Y₃CdAlS₇ (P6₃) / DFT-PBE (remark: doubtful: it includes the strain energy of another functional's geometry) / energy of formation: -1.6 eV per atom